We ran r²SCAN+U on Tl2WF6 (P21/c) and found that its per-atom electron population of the occupied Tl(6s) states is 1.9, its thallium 6s band centre (filled states only, valence band top at zero) is -3.58 eV, its per-atom electron population of the occupied Tl(6p) states is 0.4, its thallium 6p band centre (filled states only, valence band top at zero) is -5.03 eV, its per-atom electron population of the occupied W(5d) states is 3.3 and its tungsten 5d band centre (filled states only, valence band top at zero) is -3.98 eV.
When Co2GeS4 (Fd-3m, No. 227) is calculated with r2SCAN meta-GGA, the ε1 at 633 nm is 5.0 and the imaginary dielectric function ε2(633 nm) is 12.
We ran r²SCAN+U on Ba2CrWO6 (I4/mmm, No. 139) and found that its shear modulus G is 69.7 GPa, its Young's modulus is 177 GPa, its ν is 0.27, its ρ is 7.29 g cm⁻³, its bulk modulus of elasticity is 120 GPa and its universal elastic anisotropy index is 0.51.
When CaC2O4 (C2/m) is calculated with r2SCAN meta-GGA, the calculated smallest direct band-gap energy Eg,dir is 3.72 eV.
When Sn6AsTe3S2 (C2/m, No. 12) is calculated with r²SCAN+rVV10, the Sn 5s projected DOS at the Fermi level (states/eV per Sn atom) is 0.14, the Sn 5p projected DOS at the Fermi level (states/eV per Sn atom) is 0.14, the As 4s projected DOS at the Fermi level (states/eV per As atom) is 0.020, the As 4p projected DOS at the Fermi level (states/eV per As atom) is 0.53, the Te 5s projected DOS at the Fermi level (states/eV per Te atom) is 0.017 and the Te 5p projected DOS at the Fermi level (states/eV per Te atom) is 0.26.
We ran r²SCAN shifted to the HSE06 gap on BaTa(PO4)2 (C2/m, No. 12) and found that its refractive index n (λ → ∞) is 1.72, its high-frequency dielectric constant is 2.96, its n(589 nm) is 1.76, its long-wavelength Δn is 0.039, its Δn(589 nm) is 0.076 and its direct absorption onset at α = 1 μm⁻¹ is 3.11 eV.
We ran r2SCAN meta-GGA on Bi2MgO5 (Cmcm, No. 63) and found that its 450 nm reflectance is 15 %, its 550 nm reflectance is 13 %, its 633 nm reflectance is 15 % and its 650 nm reflectance is 25 %.
We ran r²SCAN+rVV10 on CaC2O4·3H2O (P-1, No. 2) and found that its E above hull is 28 meV per atom, its atomization energy per atom is 4.71 eV/atom and its ρ is 1.96 g cm⁻³.
We ran r2SCAN meta-GGA on TiRhPtAu (I-4m2, No. 119) and found that its interband ε2 at 0.5 eV is 38, its interband ε2 at 0.75 eV is 31, its interband ε2 at 1 eV is 38, its interband ε2 at 1.25 eV is 31, its interband ε2 at 1.5 eV is 26 and its interband ε2 at 2 eV is 31.
When Ca2AgGe (Fm-3m, No. 225) is calculated with r2SCAN meta-GGA, the Ca 3d projected DOS at the Fermi level (states/eV per Ca atom) is 0.42, the Ag 4d projected DOS at the Fermi level (states/eV per Ag atom) is 0.048, the Ge 4s projected DOS at the Fermi level (states/eV per Ge atom) is 0.015 and the Ge 4p projected DOS at the Fermi level (states/eV per Ge atom) is 0.73.
We ran r²SCAN+rVV10 on Ba3Au4Sb4 (C2/m) and found that its per-atom electron population of the occupied Sb(5p) states is 4.1 and its antimony 5p band centre (filled states only, Fermi level at zero) is -3.20 eV.
When Pb2NiPaS5 (Cmc21, No. 36) is calculated with r²SCAN shifted to the HSE06 gap, the real part of the refractive index for E ∥ a at 589 nm is 3.56, the index of refraction along b at a wavelength of 589 nm is 3.58 and the index of refraction for c-polarized light (589 nm) is 3.02.